With r2SCAN, we obtain for a threefold-coordinated In atom (two As neighbors, one O neighbor, one dangling bond) near the HfO2/In-terminated InAs(001) interface (0.3 Å into the InAs from interface 1, the upper cation-terminated (001) face of InAs against HfO2, total charge 0, reaction: In• + NH3 → In-NH2 + H) (remark: one path at one site in one model; the released atom ends up bonded, not free; not checked against measurements) an energy of the transition state relative to the neutral dangling bond alone and NH3 in the gas of 1.68 eV and an energy of the final state relative to the neutral dangling bond alone and NH3 in the gas of 0.82 eV.

Calculations on a Si₂Ge-back-bonded Ge dangling bond near the interface of SiO2 with strain-free Si0.25Ge0.75(001) (1.4 Å into the Si0.25Ge0.75 from interface 1, total charge 0, reaction: Ge• + NH3 → Ge-NH2 + H) with RPBE (remark: one path at one site in one model; the released atom ends up bonded, not free; an end point may not be fully relaxed; not checked against measurements) yield an energy of the transition state relative to the neutral dangling bond alone and NH3 in the gas of 2.39 eV.

With HSE06, we obtain for a Si₂Ge-back-bonded Ge dangling bond near the interface of SiO2 with strain-free Si0.75Ge0.25(001) (0.9 Å into the Si0.75Ge0.25 from interface 1, total charge 0, reaction: Ge• + NH3 → Ge-NH2 + H) (remark: one path at one site in one model; the bonds that change differ from those named; the released atom ends up bonded, not free; not checked against measurements) an energy of the transition state relative to the neutral dangling bond alone and NH3 in the gas of 1.28 eV and an energy of the final state relative to the neutral dangling bond alone and NH3 in the gas of 1.23 eV.